Simulation summary

Cu₂InS₃ [Cc, no. 9]; r2SCAN+rVV10; bulk elastic modulus: 82 GPa
Hf₂ZrAlN [Cmcm, no. 63]; r²SCAN; bulk elastic modulus: 158 GPa
GdFe₂Ge₂ [I4/mmm, no. 139]; r²SCAN; bulk elastic modulus: 112 GPa
MnCoCuGe₂ [Pmma, no. 51]; r²SCAN; bulk elastic modulus: 135 GPa
K3V3O8 [P-3m1]; r2SCAN+U; bulk elastic modulus: 60 GPa
half-Heusler ErNiBi [F-43m, no. 216]; r2SCAN+rVV10; bulk elastic modulus: 96 GPa
CePd₅Ag₂ [I4/mmm, no. 139]; r2SCAN+rVV10; bulk elastic modulus: 148 GPa
Ba₃Sn₂ [P4/mbm, no. 127]; r²SCAN; bulk elastic modulus: 24 GPa